Calculated properties

We ran r2SCAN+rVV10 on monoclinic La$_4$AgSe$_2$S (No. 10) and found that its interband ε2 (0.5 eV) is 42, its interband ε2 (0.75 eV) is 31, its interband ε2 (1 eV) is 30, its interband ε2 (1.25 eV) is 20, its interband ε2 (1.5 eV) is 12 and its interband ε2 (2 eV) is 3.6.

We ran DFT-r2SCAN on Y2RhIrGa2 (Pmc21) and found that its nearest neighbours (Rh–Ga) is 2.55 Å, its nearest neighbours (Ir–Ga) is 2.56 Å, its nearest neighbours (Y–Ir) is 2.95 Å and its nearest neighbours (Y–Rh) is 2.95 Å.